At the EV93 level, orthorhombic CoRh$_2$S$_2$Se$_2$ (No. 74) shows a density of states within about 0.4 eV of the Fermi level of 0.655 states/eV per atom.
According to DFT-PBEsol, orthorhombic Cs$_2$Li$_2$O$_4$Rh (No. 71) has an energy of formation of -1.36 eV per atom.
According to PET-OMAD-S (machine-learned potential), tetragonal Ga$_4$GePb$_4$S$_{12}$ (No. 114) (+3.6% biaxial strain in the (001) plane) has an energy relative to the unstrained cell of 11.24 meV/atom and a mean in-plane stress, positive in tension of 1.990 GPa.
At the DFT-r2SCAN level, orthorhombic Be$_2$HgSSe$_2$ (No. 36) shows an energy of formation of -0.73 eV per atom.
At the r2SCAN+rVV10 level, rhombohedral GaS (gallium(II) sulfide) (No. 166) (+2% biaxial strain in the (10-10) plane) (remark: doubtful) shows a mean electron mass of 0.54 electron masses.
According to DFT (LDA), tetragonal Al$_3$Co$_3$Nb$_2$ (No. 99) has a density of states within about 0.2 eV of the Fermi level of 0.719 states/eV per atom.
According to PET-OMAD-S (machine-learned potential), Ge4SSeTe2 (Cmmm) has a lowest optical phonon at the zone centre (negative if imaginary) of -130.5 cm⁻¹.
According to RPA@PBEsol, FeAl5 (P-62m) (remark: doubtful: it includes the strain energy of another functional's geometry) has an energy of formation of -0.08 eV per atom.